DFT results

DFT-r2SCAN gives MgFePt6 in P4/mmm a Fe spin moment magnitude (with SOC) of 3.54 μ_B and a net spin moment with SOC of 4.56 μB per formula unit.
r²SCAN+U gives CoF2 in P42/mnm a mean Co Bader volume of 9.3 Å^3 and a mean F Bader volume of 12.9 Å^3.
DFT-r2SCAN predicts that La2InGa2 in Cmmm has an average net Bader charge per La atom of 1.30 e, an average net Bader charge per In atom of -0.88 e and an average net Bader charge per Ga atom of -0.86 e.
r²SCAN+rVV10 gives PtRhTe3 in R-3m (remark: metallic, and in good metals electrons carry most of the heat) a Pugh ratio (K/G) of 2.62, a v_l of 3.14 km s⁻¹, a sound velocity v_T (shear mode) of 1.58 km s⁻¹, an average elastic wave velocity v_m of 1.77 km s⁻¹, a Debye temperature of 184 K and a κ_ph,min of 0.43 W/(m K).
r²SCAN+U predicts that CoSn(PO4)2 in P21/m has a convex hull distance ΔE_hull of 34 meV atom⁻¹, a ρ of 4.28 g/cc and a formation enthalpy with spin-orbit coupling of -2.166 eV per atom.
DFT-r2SCAN gives KH3F4 in R-3c a bulk modulus of 19.1 GPa.
DFT-r2SCAN predicts that MnFeIr4Ga2 in P4/mmm has a C_abs/V of a small sphere in water (400–700 nm) of 9.4 μm²/μm³ and a C_abs/V of a small sphere in water (700–1350 nm) of 3.6 μm²/μm³.
DFT-r2SCAN gives the 193Ir Mössbauer spectrum of PaIrAl in P-62m an average isomer shift relative to Ir metal of 2.04 mm/s.
DFT-r2SCAN predicts that Ag4Au3 in C2/m has a C_abs/V of a small sphere in water (400–700 nm) of 37 μm²/μm³ and a C_abs/V of a small sphere in water (700–1350 nm) of 1.1 μm²/μm³.
DFT-r2SCAN predicts that ZrNi4Rh in F-43m has a Zr 4d orbital occupancy per atom of 3.1, a band center ε_4d − E_F of occupied Zr states of -2.69 eV, a Ni 3d orbital occupancy per atom of 8.8, a band center ε_3d − E_F of occupied Ni states of -2.04 eV, a Rh 4d orbital occupancy per atom of 8.4 and a band center ε_4d − E_F of occupied Rh states of -2.36 eV.
r²SCAN shifted to the HSE06 gap predicts that InBO3 in Pnma has a static index of refraction (electronic only) of 1.77, a high-frequency dielectric constant ε_∞ of 3.15, a real part of the complex refractive index at 589 nm of 1.79, a double refraction at long wavelengths of 0.046, a 589 nm birefringence of 0.049 and a V-number of 54. As measured, InBO3 (phase not stated) has a refractive index of 1.776 (at 589 nm, least principal value).
r²SCAN+rVV10 gives C36H26Br2N2O8 in P-1 a C 2p orbital occupancy per atom of 2.7, a band center ε_2p − E_VBM of occupied C states of -5.10 eV, a H 1s orbital occupancy per atom of 0.7, a band center ε_1s − E_VBM of occupied H states of -6.32 eV, an O 2p orbital occupancy per atom of 4.7 and a band center ε_2p − E_VBM of occupied O states of -3.49 eV.